Simulation summary

ZrCuSn in Pnma, r2SCAN structure, axes b < a < c by PBEsol + Boltzmann transport with a constant mean free path (remark: the same calculation in r2SCAN missed its lab check; so anisotropic that a polycrystal's value can lie far from the mean) → effective carrier density derived from the magnitude of the averaged Hall coefficient at 295 K 1.21 ×10²² cm⁻³, Hall mobility per nm of mean free path at 295 K 2.41 cm2/V·s